DFT results

## Ca2AuBi(110) surface (Fm-3m, no. 225), 10.6 Å thick
HSE06 results
calculated smallest direct gap: 0.536 eV

## Co4N (Pm-3m), Mg substituting for Co (12-fold site), 3.12% Mg
PBEsol results
density of states N(E) averaged over approximately E_F ± 0.4 eV: 1.144 states/eV per atom
spin polarization P close to the Fermi level: -65.07 %
total spin magnetic moment of the cell: 46.01 μ_B
maximum local spin moment: 1.977 μ_B

## Lu5Tl3 (P63/mcm), neutral O interstitial, 32-atom cell
r2SCAN results
density of states N(E) averaged over approximately E_F ± 0.4 eV: 0.738 states/eV per atom

## MoSn5(100) surface (I4/mcm, no. 140), 3.6 Å thick
HSE06 results
E_vac − E_F: 4.44 eV

## LiH2SeI (Pmma, no. 51), Cl on the Se site (Cl(Se)), 1-in-8 replacement
MACE-MPA-0+D3(BJ) (machine-learned potential) results
substitution energy: 0.60 eV

## WS2O (P6/mmm, no. 191)
r2SCAN results
remark: doubtful: the cell and its end members may not have kept one structure
formation energy referenced to the P6/mmm phases of WO3 and WS3: -10.85 meV atom⁻¹

## NbMoS2Se2 (Imm2, no. 44), I on the S site (I(S)) (next to 3 Nb), doped with 25% iodine
r2SCAN results
density of states N(E) averaged over approximately E_F ± 0.4 eV: 0.277 states/eV per atom

## Pb4CdS5(001) surface (I4/m, no. 87), 8.8 Å thick
HISS results
IP: 5.18 eV

## L12 AuCu3 (Pm-3m), Y substituting for Au, 1 in 8
r2SCAN results
length of lattice vector a: 3.765 Å
average nearest-neighbor distance at the 12-coordinate dopant site: 2.733 Å
relative variation of the volume per atom: 2.283 %

## Ba2MgAu4Si3 (P-4m2, no. 115), neutral N at an interstitial site (N(i)), periodic cell with 40 atoms
optB88-vdW results
density of states N(E) averaged over approximately E_F ± 0.4 eV: 0.393 states/eV per atom

## Hf3ZrMn4Rh4Ge4 (P-43m, no. 215)
HSE06 results
formation energy referenced to the F-43m phases of ZrMnRhGe and HfMnRhGe: -0.308 meV atom⁻¹

## Cs2SnZn2Te4(010) surface (C2/m, no. 12), 9.0 Å thick
vdW-DF3-opt1 results
IP: 4.13 eV

## MgAg3ZnGa (P21/m, no. 11)
r2SCAN results
atomic volume: 17.0 Å^3/atom

## La2FeGaC (P4/mmm)
HSE06 results
remark: doubtful
polycrystalline shear modulus in the Voigt-Reuss-Hill approximation: 41.03 GPa
VRH-averaged elastic modulus E: 103.8 GPa
C11: 145.8 GPa
C12: 31.81 GPa
C13: 37.47 GPa
C33: 160.3 GPa

## BaPd5 (P6/mmm, no. 191), Sr on the Ba site (Sr(Ba)), 1-in-6 replacement
PBEsol results
density of states N(E) averaged over approximately E_F ± 0.4 eV: 0.863 states/eV per atom

## YO2 (C2/m, no. 12)
vdW-DF2 results
remark: doubtful: it includes the strain energy of another functional's geometry
formation energy from the elements: -3.35 eV/atom

## RbK2NbO4(100) surface (I-42m, no. 121), 5.9 Å thick
HSE06 results
CBM depth below vacuum: 0.96 eV

## barium iridate(10-10) surface (P63mc, no. 186), 14.8 Å thick
r2SCAN results
E_vac − E_F: 2.95 eV

## Na19Li12Mg (Fm-3m, no. 225)
r2SCAN results
density of states N(E) averaged over approximately E_F ± 0.4 eV: 0.480 states/eV per atom

## Ca2Cu3Ga2 (C2/m, no. 12), Li on the Ga site (Li(Ga)), 1-in-8 replacement
HSE06 results
density of states N(E) averaged over approximately E_F ± 0.4 eV: 0.354 states/eV per atom

## Y2RuNi3P4 (P-4m2, no. 115), neutral P vacancy (V(P)) (site 1 of 3), periodic cell with 30 atoms
rev-vdW-DF2 results
density of states N(E) averaged over approximately E_F ± 0.4 eV: 0.517 states/eV per atom

## Zn2MnNbO6 (P1, no. 1)
TM results
remark: doubtful: it includes the strain energy of another functional's geometry
formation energy from the elements: -1.95 eV/atom

## BaLa2Se3 (P-3m1, no. 164), Cl on the Se site (Cl(Se)) (next to 3 Ba and 3 La), 1-in-12 replacement
r2SCAN results
density of states N(E) averaged over approximately E_F ± 0.4 eV: 0.506 states/eV per atom

## AuNiBi (F-43m, no. 216)
PBEsol+DMFT results
largest screened d-shell local moment in the paramagnetic phase: 0.090 μ_B
maximum instantaneous local moment of a d shell: 0.955 μ_B

## AuAgIn, (001)-cut slab, thickness ≈ 9 Å, Cu substituted for the outermost Au
r2SCAN results
remark: doubtful
density of states N(E) averaged over approximately E_F ± 0.2 eV: 0.301 states/eV per atom

## strontium metavanadate (C2/m, no. 12)
HISS+SOC results
CBM effective mass: 1.89 m_0

## BaAgCrTe3(010) surface (P21/m, no. 11), 8.5 Å thick
PBEsol results
γ_surf: 0.54 J m⁻²

## La8RhGe5 (I-4, no. 82), neutral Rh-on-La antisite (Rh(La)) (9-fold site), pure-element reservoirs, 28-atom supercell
MACE-MPA-0 (machine-learned potential) results
E_f: 1.42 eV

## calcium pyrovanadate (C2/m, no. 12)
r2SCAN results
remark: doubtful
harmonic mean of the directional hole effective masses: 3.788 m_0

## RhCo2Pt, (100)-cut slab, ~7 Å thick
HSE06 results
density of states N(E) averaged over approximately E_F ± 0.2 eV: 0.341 states/eV per atom
spin polarization P close to the Fermi level: -9.74 %
maximum local spin moment: 2.457 μ_B

## Mg7Zn (P-6m2, no. 187), neutral Zn-on-Mg antisite (Zn(Mg)) (site 1 of 3), periodic cell with 48 atoms
PBEsol results
remark: doubtful
density of states N(E) averaged over approximately E_F ± 0.4 eV: 0.337 states/eV per atom

## radium telluride (Fm-3m, no. 225)
HSE06 results
polycrystalline shear modulus in the Voigt-Reuss-Hill approximation: 16.03 GPa
VRH-averaged elastic modulus E: 40.45 GPa
C11: 66.48 GPa
C12: 9.28 GPa
C44: 10.65 GPa
ν_H: 0.262